DFT results

Crystal & Space group & System & Method & Density of states N(E) averaged over approximately E$_F$ ± 0.2 eV [states/eV per atom] \\
\hline
YAu$_2$In & - & (11$\bar{2}$0) slab, about 9 Å thick (on the ordered crystal's own axes) & BEEF-vdW & 0.674 \\
V5Al & Cmmm & - & rev-vdW-DF2 & 1.021 \\